Computed values

Within HSE06 on r²SCAN geometries, a Ga atom (bonded to 4 O; 3.14 Å from the defect) at an O vacancy holding one H (charge +1; as H on metal; the missing O was bonded to 1 In, 1 Ga and 2 Zn; nearest metals Zn at 1.6 Å, In at 2.2 Å, Zn at 2.6 Å, Ga at 3.1 Å and In at 3.4 Å) in amorphous InGaZnO4 (cooled at 270 K/ps) (remark: such values missed their lab check; a learned potential made the glass; includes a lasting rearrangement of the glass) is found to have a quadrupole coupling C_Q of ⁷¹Ga of -24.6 MHz.
Within HSE06 on r²SCAN geometries, a Ga atom (bonded to 4 O; to 5 O without the defect; 2.38 Å from the defect) at interstitial H (charge +1; as a hydroxyl; nearest metals Ga at 2.4 Å, Zn at 2.5 Å, In at 2.5 Å, Zn at 2.7 Å and In at 2.7 Å) in a-InGaZnO (In:Ga:Zn = 4:2:3) (remark: such values missed their lab check; a learned potential made the glass) is found to have a quadrupole coupling C_Q of ⁷¹Ga of -11.1 MHz.
A Ga atom (bonded to 4 O; 3.65 Å from the defect) at an O vacancy (charge +2; the missing O was bonded to 1 In, 2 Ga and 1 Zn; nearest metals Ga at 2.4 Å, Zn at 2.5 Å, In at 2.5 Å, Ga at 2.8 Å and Ga at 3.6 Å) in a-InGaZnO (In:Ga:Zn = 1:2:1) was studied in LAK on r²SCAN geometries (remark: such values missed their lab check; a learned potential made the glass), where its quadrupole coupling C_Q of ⁷¹Ga equals 20.1 MHz.
Within DFT (r2SCAN), a Ga atom (bonded to 5 O; 3.18 Å from the defect) at interstitial H (charge +1; as a hydroxyl; nearest metals Ga at 2.4 Å, In at 2.6 Å, In at 2.9 Å, In at 2.9 Å and In at 3.1 Å) in a-InGaZnO (In:Ga:Zn = 3:2:1) (remark: such values missed their lab check; a learned potential made the glass; includes a lasting rearrangement of the glass) is found to have a quadrupole coupling C_Q of ⁷¹Ga of 3.2 MHz and a field-gradient asymmetry η of 0.63.
Within DFT (r2SCAN), a Ga atom (bonded to 5 O; 3.20 Å from the defect) at an O vacancy (charge 0; the missing O was bonded to 1 In and 2 Ga; nearest metals Ga at 1.6 Å, Ga at 1.6 Å, In at 2.7 Å, Ga at 3.2 Å and Zn at 3.3 Å) in a-InGaZnO (In:Ga:Zn = 2:1:2) (remark: such values missed their lab check; a learned potential made the glass) is found to have a quadrupole coupling C_Q of ⁷¹Ga of 13.1 MHz and a field-gradient asymmetry η of 0.20.
A Ga atom (bonded to 4 O; 3.16 Å from the defect) at an O vacancy holding one H (charge -1; as H on metal; the missing O was bonded to 3 Ga; nearest metals Ga at 1.7 Å, Ga at 1.9 Å, Ga at 2.3 Å, Ga at 3.4 Å and Ga at 3.6 Å) in amorphous Ga2O3 was studied in LAK on r²SCAN geometries (remark: such values missed their lab check; a learned potential made the glass; metals trap two of the electrons, and in HSE06 such forms are almost never as stable as charge +1; the sign means little, as η is near 1), where its quadrupole coupling C_Q of ⁷¹Ga equals -17.3 MHz.
A Ga atom (bonded to 4 O at 1.84 to 1.91 Å) in a-In-Ga-O (cation ratio In:Ga = 1:1) (defect-free, melt-quenched sample 2) was studied in r²SCAN with semicore states (remark: such values missed their lab check; a learned potential made the glass), where its quadrupole coupling C_Q of ⁷¹Ga equals 13.8 MHz.
Within HSE06 on r²SCAN geometries, a Ga atom (bonded to 4 O; 2.93 Å from the defect) at interstitial H (charge -1; as H on metal; nearest metals In at 1.8 Å, In at 2.2 Å, Ga at 2.9 Å, In at 3.0 Å and Zn at 3.7 Å) in a-InGaZnO (In:Ga:Zn = 3:1:1) (remark: such values missed their lab check; a learned potential made the glass; usually not the lowest form at this charge; includes a lasting rearrangement of the glass) is found to have a quadrupole coupling C_Q of ⁷¹Ga of -25.2 MHz.
A Ga atom (bonded to 4 O at 1.82 to 1.91 Å) (the lower in coupling of 2 such) in a-InGaZnO (In:Ga:Zn = 1:1:2) (defect-free, melt-quenched sample 1) was studied in HSE06 on r²SCAN geometries (remark: such values missed their lab check; a learned potential made the glass), where its quadrupole coupling C_Q of ⁷¹Ga equals -16.4 MHz.
Within LAK on r²SCAN geometries, a Ga atom (bonded to 4 O at 1.80 to 1.93 Å) (the lower in coupling of 2 such) in a-InGaZnO (In:Ga:Zn = 2:1:1) (defect-free, melt-quenched sample 5) (remark: such values missed their lab check; a learned potential made the glass) is found to have a quadrupole coupling C_Q of ⁷¹Ga of -18.4 MHz.
A Ga atom (bonded to 4 O at 1.79 to 1.95 Å) in a-Ga-Zn-O (cation ratio Ga:Zn = 2:1) (defect-free, melt-quenched sample 1) was studied in DFT (r2SCAN) (remark: such values missed their lab check; a learned potential made the glass), where its quadrupole coupling C_Q of ⁷¹Ga equals 15.4 MHz and its field-gradient asymmetry η equals 0.39.
A Ga atom (bonded to 6 O at 1.91 to 2.16 Å) in a-InGaZnO (In:Ga:Zn = 1:4:1) (defect-free, melt-quenched sample 1) was studied in DFT (r2SCAN) (remark: such values missed their lab check; a learned potential made the glass), where its quadrupole coupling C_Q of ⁷¹Ga equals -9.3 MHz and its field-gradient asymmetry η equals 0.53.
A Ga atom (bonded to 5 O at 1.85 to 2.09 Å) in amorphous In-Ga oxide (In:Ga = 3:1) (defect-free, quenched sample 3) was studied in r²SCAN with semicore states (remark: such values missed their lab check; a learned potential made the glass), where its quadrupole coupling C_Q of ⁷¹Ga equals -29.9 MHz.
A Ga atom (bonded to 4 O; 3.88 Å from the defect) at interstitial H (charge +1; as a hydroxyl; nearest metals Ga at 2.5 Å, Zn at 2.7 Å, In at 2.8 Å, Ga at 3.4 Å and Ga at 3.4 Å) in a-InGaZnO (In:Ga:Zn = 1:3:2) was studied in DFT (r2SCAN) (remark: such values missed their lab check; a learned potential made the glass), where its quadrupole coupling C_Q of ⁷¹Ga equals 15.0 MHz and its field-gradient asymmetry η equals 0.81.
Within LAK on r²SCAN geometries, a Ga atom (bonded to 6 O; 3.62 Å from the defect) at an O vacancy holding two H (charge +2; as one H on metal and a hydroxyl; the missing O was bonded to 4 Ga; nearest metals Ga at 1.8 Å, Ga at 2.0 Å, Ga at 2.2 Å, Ga at 2.2 Å and Ga at 3.3 Å) in a-In-Ga-O (cation ratio In:Ga = 1:2) (remark: such values missed their lab check; a learned potential made the glass) is found to have a quadrupole coupling C_Q of ⁷¹Ga of -27.7 MHz.
Within LAK on r²SCAN geometries, a Ga atom (bonded to 4 O; 2.15 Å from the defect) at an O vacancy holding one H (charge -1; as H on metal; the missing O was bonded to 2 In and 1 Ga; nearest metals In at 1.4 Å, In at 1.9 Å, Ga at 2.2 Å, In at 3.4 Å and In at 3.4 Å) in a-In-Ga-O (cation ratio In:Ga = 2:1) (remark: such values missed their lab check; a learned potential made the glass; metals trap two of the electrons, and in HSE06 such forms are almost never as stable as charge +1) is found to have a quadrupole coupling C_Q of ⁷¹Ga of -8.2 MHz.
Within HSE06 on r²SCAN geometries, a Ga atom (with a share of the trapped electrons; neighbours O at 1.90, 1.95 and 2.02 Å; nearest metal Ga at 2.48 Å; 2.84 Å from the defect) at interstitial H (charge -1; as a hydroxyl; nearest metals Ga at 2.5 Å, Ga at 2.6 Å, Ga at 2.6 Å, Ga at 2.7 Å and Ga at 2.8 Å) in a-Ga-Zn-O (cation ratio Ga:Zn = 5:1) (remark: such values missed their lab check; a learned potential made the glass; metals trap two of the electrons, and in HSE06 such forms are almost never as stable as charge +1) is found to have a quadrupole coupling C_Q of ⁷¹Ga of -37.1 MHz and a field-gradient asymmetry η of 0.54.
A Ga atom (bonded to 4 O; 3.47 Å from the defect) at an O vacancy (charge 0; the missing O was bonded to 2 Ga and 1 Zn; nearest metals Ga at 1.4 Å, Ga at 1.6 Å, Zn at 1.7 Å, Ga at 3.1 Å and Ga at 3.5 Å) in a-InGaZnO (In:Ga:Zn = 1:1:4) was studied in HSE06 on r²SCAN geometries (remark: such values missed their lab check; a learned potential made the glass), where its quadrupole coupling C_Q of ⁷¹Ga equals 34.1 MHz.
Within DFT (r2SCAN), a Ga atom (bonded to 4 O; 3.77 Å from the defect) at an O vacancy holding one H (charge +1; as H on metal; the missing O was bonded to 3 In; nearest metals In at 2.1 Å, In at 2.2 Å, In at 2.6 Å, Zn at 3.3 Å and Zn at 3.5 Å) in a-InGaZnO (In:Ga:Zn = 3:1:2) (remark: such values missed their lab check; a learned potential made the glass) is found to have a quadrupole coupling C_Q of ⁷¹Ga of 24.5 MHz and a field-gradient asymmetry η of 0.60.